First-principles data

triclinic BaAgF₅ (P1̄) by DFT (PBEsol) -> volume 16 Å³ per atom
rhombohedral Ti₃W₄ (R3̄m) by r2SCAN+SOC -> volume 16 Å³ per atom